rhombohedral ZrFe2PbO6 [R3, No. 146], uniaxial strain ∥ [0001]: +1% by SevenNet-0 (machine-learned potential) => energy relative to the unstrained cell 0.509 meV/atom, uniaxial stress, positive in tension 1.304 GPa
orthorhombic LiHS [Pmc21, No. 26], uniaxial strain ∥ [010]: -1% by GGA-PBEsol => energy relative to the unstrained cell 0.283 meV/atom, uniaxial stress, positive in tension -0.449 GPa
chalcopyrite SnBeAs2, uniaxial strain ∥ [110]: -0.5% by GGA-PBEsol => energy relative to the unstrained cell 0.199 meV/atom, uniaxial stress, positive in tension -0.582 GPa
InLiO [P4/mmm], +1% biaxial strain in the (001) plane by MACE-MPA-0 (machine-learned potential) => energy relative to the unstrained cell 1.107 meV/atom, mean in-plane stress, positive in tension 1.268 GPa
LiNbO3-type SnMnO3, +2% equibiaxial strain in (0001), other strain components zero by rigid-ion Morse (force field) => energy relative to the unstrained cell 10.88 meV/atom, mean in-plane stress, positive in tension 7.050 GPa
monoclinic AlCuCl4 [P2/m, No. 10], uniaxial strain ∥ [100]: +1.2% by PBE+D3(BJ) => energy relative to the unstrained cell 0.103 meV/atom, uniaxial stress, positive in tension 0.288 GPa
monoclinic ordered Sn0.75Ge0.25O2 [P2, No. 3], uniaxial strain ∥ [010]: -1% by GGA-PBEsol => energy relative to the unstrained cell 0.776 meV/atom, uniaxial stress, positive in tension -1.986 GPa
rhombohedral MgSiAs2 [R-3m, No. 166], +3% equibiaxial strain in (0001) by MACE-MPA-0 (machine-learned potential) => energy relative to the unstrained cell 13.17 meV/atom, mean in-plane stress, positive in tension 3.490 GPa
rhombohedral ordered Ge1.5Si1.5N4 [R3, No. 146], +2.25% equibiaxial strain in (0001), other strain components zero by GGA-PBE => energy relative to the unstrained cell 17.45 meV/atom, mean in-plane stress, positive in tension 11.27 GPa
monoclinic AlSc3YN5 [Cm, No. 8], -0.5% equibiaxial strain in (010) by GGA-PBEsol => energy relative to the unstrained cell 0.873 meV/atom, mean in-plane stress, positive in tension -2.101 GPa
orthorhombic GaIn2NAs2 [Imm2, No. 44], +1.6% equibiaxial strain in (010) by PET-OMat-S (machine-learned potential) => energy relative to the unstrained cell 4.084 meV/atom, mean in-plane stress, positive in tension 1.808 GPa
monoclinic TaYLi4O6 [C2, No. 5], uniaxial strain ∥ [100]: +2.4% by SevenNet-0 (machine-learned potential) => energy relative to the unstrained cell 1.345 meV/atom, uniaxial stress, positive in tension 1.628 GPa
monoclinic Ni2Pt2GeSi3 [Pm, No. 6], +2% equibiaxial strain in (100), other strain components zero by MACE-MPA-0 (machine-learned potential) => energy relative to the unstrained cell 10.46 meV/atom, mean in-plane stress, positive in tension 5.562 GPa
δ-Al3Pd2, +3% equibiaxial strain in (11-20) by GGA-PBEsol (remark: doubtful) => energy relative to the unstrained cell 20.46 meV/atom
beta-SrSi2, +0.75% equibiaxial strain in (001) by PET-OMAD-S (machine-learned potential) => energy relative to the unstrained cell 0.803 meV/atom, mean in-plane stress, positive in tension 0.769 GPa
berndtite (SnS2) [P-3m1, No. 164], -2.4% equibiaxial strain in (0001), other strain components zero by LDA => energy relative to the unstrained cell 14.19 meV/atom, mean in-plane stress, positive in tension -4.599 GPa
trigonal Sn3In3Au2Ni2 [P3m1, No. 156], -0.8% equibiaxial strain in (10-10) by SevenNet-l3i5 (machine-learned potential) => energy relative to the unstrained cell 0.642 meV/atom, mean in-plane stress, positive in tension -0.598 GPa
tetragonal TlCuSe2 [I-42d, No. 122], -2.25% equibiaxial strain in (110), other strain components zero by GGA-PBEsol => energy relative to the unstrained cell 11.21 meV/atom, mean in-plane stress, positive in tension -3.205 GPa
SiO2 [C2], +1.2% shear strain between [100] and [010] by SevenNet-0 (machine-learned potential) => energy relative to the unstrained cell 0.116 meV/atom, shear stress 0.179 GPa
orthorhombic K2PO3F [Pnma, No. 62], uniaxial strain ∥ [100]: -1.2% by GGA-PBEsol => energy relative to the unstrained cell 0.433 meV/atom, uniaxial stress, positive in tension -0.520 GPa
IrCoCl6, nanosheet, under an in-plane biaxial strain of +0.75% by GGA-PBE => energy relative to the unstrained cell 0.676 meV/atom, mean in-plane stress, positive in tension 0.472 N/m
GeSi2 [Cm], +1.5% biaxial strain in the (001) plane, other dimensions held by PET-OMat-S (machine-learned potential) => energy relative to the unstrained cell 5.272 meV/atom, mean in-plane stress, positive in tension 2.574 GPa
Ga4PAs2Sb [Pm], -3.6% biaxial strain in the (001) plane, other dimensions held by GFN1-xTB (tight binding) => energy relative to the unstrained cell 31.06 meV/atom, mean in-plane stress, positive in tension -6.074 GPa
monoclinic AlScO3 [Cm, No. 8], uniaxial strain ∥ [100]: -0.8% by SevenNet-l3i5 (machine-learned potential) => energy relative to the unstrained cell 0.311 meV/atom, uniaxial stress, positive in tension -1.117 GPa